Simulation summary

N$_{2}$Sr$_{2}$Zn (I4/mmm) by HSE06 -> calculated least direct gap 1.69 eV
Li2PoF6 (P-31m) by r2SCAN -> calculated least direct gap 5.65 eV
elpasolite caesium sodium bismuth chloride by HSE06 -> calculated least direct gap 4.87 eV
Cu$_{3}$LiO$_{2}$ (R-3m) by HSE06 -> calculated least direct gap 2.62 eV, density 4.98 g/cm³